Computed values

formula  system  theory  remark  overall free-energy barrier ΔG‡ (25 °C, largest climb from the reactants or any earlier minimum) [kJ mol⁻¹]  log10(k<sub>Eyring</sub>/s⁻¹) per bond at 25 °C in pure water
aqueous Si(SiH<sub>3</sub>)(OH)<sub>2</sub>-H + H2O reaction (Si-H cleavage, Si cluster model)  3 further explicit waters, in pure water, associative path  r2SCAN-D4/SMD//B3LYP-D4  this method missed its lab check  74.3  -0.2